Simulation summary

When InGaAl2Sb4 (P-4m2) is calculated with DFT (PBE) (remark: doubtful: the gap is so narrow that the bands may be inverted), the hole effective mass m_h* harmonically averaged over directions is 0.057 mₑ.
We ran DFT (PBEsol) on Ca5OSe4 (I4/mmm) and found that its hole effective mass m_h* harmonically averaged over directions is 0.421 mₑ.
When BCT-ZnO (+1% biaxial strain in the (001) plane) is calculated with DFT (PBEsol), the hole effective mass m_h* harmonically averaged over directions is 0.362 mₑ, the total energy per atom referenced to zero strain is 0.900 meV per atom and the ⟨σ_∥⟩ (tension positive) is 1.338 GPa. Measurements on unstrained ZnO (wurtzite, P63mc) find a hole mass of 0.59 m_e.
We ran DFT-LDA on h-BN (P63/mmc) (-2.25% biaxial strain in the (0001) plane, other dimensions held) (remark: doubtful) and found that its hole effective mass m_h* harmonically averaged over directions is 0.869 mₑ.
When Sn2Si2SO7 (Cm) is calculated with r2SCAN meta-GGA (remark: doubtful), the hole effective mass m_h* harmonically averaged over directions is 1.117 mₑ.
We ran DFT (PBEsol) on TiSnSi2O8 (Immm) (on the lattice of SnGeSi2O8) and found that its hole effective mass m_h* harmonically averaged over directions is 1.500 mₑ.
We ran GLLB-SC on ScGe2SbSe5 (P3m1) and found that its hole effective mass m_h* harmonically averaged over directions is 0.488 mₑ.
We ran r2SCAN meta-GGA on Mg2CdZn2O5 (R3m) (-3% uniaxial strain along [0001]) and found that its hole effective mass m_h* harmonically averaged over directions is 0.895 mₑ, its total energy per atom referenced to zero strain is 6.635 meV per atom and its applied uniaxial stress (σ > 0 for tension) is -5.308 GPa.
We ran vdW-DF-C09 on CdBeH2F2 (Cmmm) and found that its hole effective mass m_h* harmonically averaged over directions is 1.066 mₑ.
We ran r2SCAN meta-GGA on MgLaInO4 (I4mm) (remark: doubtful) and found that its hole effective mass m_h* harmonically averaged over directions is 2.150 mₑ.
We ran r2SCAN+D3(BJ) on CdSSe4 (Pmn2_1) (-1.6% uniaxial strain along [100]) and found that its hole effective mass m_h* harmonically averaged over directions is 0.535 mₑ, its total energy per atom referenced to zero strain is 1.374 meV per atom and its applied uniaxial stress (σ > 0 for tension) is -0.804 GPa.
We ran AM05 on K2AgVTe4 (Fddd) and found that its hole effective mass m_h* harmonically averaged over directions is 0.806 mₑ.
When PbSrTi2O6 (Fm-3m) is calculated with r2SCAN meta-GGA (remark: doubtful), the hole effective mass m_h* harmonically averaged over directions is 1.031 mₑ.
We ran r2SCAN+rVV10 on Ta2O5 (Pmm2) (-3% biaxial strain in the (001) plane) and found that its hole effective mass m_h* harmonically averaged over directions is 1.910 mₑ.
When Cu4OS (P-43m) is calculated with DFT (PBEsol), the hole effective mass m_h* harmonically averaged over directions is 0.338 mₑ, the single-crystal elastic constant C11 is 106.4 GPa, the single-crystal elastic constant C12 is 97.27 GPa and the single-crystal elastic constant C44 is -0.91 GPa.
We ran DFT-LDA on Ga2Al2SiO8 (Cm) (+0.75% biaxial strain in the (001) plane) and found that its hole effective mass m_h* harmonically averaged over directions is 3.517 mₑ.
We ran DFT (PBEsol) on Si2GeO6 (C222) (remark: doubtful) and found that its hole effective mass m_h* harmonically averaged over directions is 2.831 mₑ.
We ran DFT-LDA on BaCaSn2O6 (P4/mmm) (remark: doubtful) and found that its hole effective mass m_h* harmonically averaged over directions is 1.675 mₑ.
When MgSO4 (Cmcm) (-2.25% uniaxial strain along [010]) is calculated with r2SCAN meta-GGA, the hole effective mass m_h* harmonically averaged over directions is 2.056 mₑ, the total energy per atom referenced to zero strain is 2.595 meV per atom and the applied uniaxial stress (σ > 0 for tension) is -2.945 GPa.
When Ga5PAs4 (R3m) (+1% biaxial strain in the (0001) plane) is calculated with PBE+D3(BJ), the hole effective mass m_h* harmonically averaged over directions is 0.095 mₑ.
When cubic perovskite PbSnO3 (Pm-3m) (+2% uniaxial strain along [001]) is calculated with DFT (PBE) (remark: doubtful), the hole effective mass m_h* harmonically averaged over directions is 1.502 mₑ.
When HfGeSi4N8 (F-43m) is calculated with revPBE, the hole effective mass m_h* harmonically averaged over directions is 1.323 mₑ.
We ran DFT (PBE) on SnO2 (I4_1/amd) (on the lattice of TiO2) and found that its hole effective mass m_h* harmonically averaged over directions is 2.747 mₑ.
We ran PBE+D3(BJ) on beta-BiI and found that its hole effective mass m_h* harmonically averaged over directions is 0.506 mₑ.